DFT results

bare Mo(110), reaction [C4H9S]* + MoCl5 → Cl* + [C4H9S]MoCl4* at a full inhibitor layer of butanethiol (bound by BuSH → C4H9S* + ½ H2; 5.9 per nm²), less one molecule per cell,, 1.54 nm² cell, gas at 10 Pa | transition-state theory on optB88-vdW//r²SCAN+rVV10 (remark: not checked against measurements; from a constrained structure, not a true saddle; the adsorbed precursor is ionized, so this holds only at about one per cell; the top may be a constrained point on the way into the layer; with estimated vibrations) | Arrhenius activation energy of the reaction from the adsorbed state at 400 °C 0.59 eV | base-10 logarithm of the unimolecular rate constant from the adsorbed state in s⁻¹ at 400 °C 7.8
reaction [Bi(OH)3(H2O)](aq) ⇌ [Bi(OH)4]⁻(aq) + H⁺(aq) | r²SCAN-D4/SMD//B3LYP-D4 with 12 explicit outer waters (remark: the same calculation in ωB97M-V/SMD missed its lab check; the method's mean absolute error on like measurements is 2.6 log units) | pK_a at 25 °C 9.5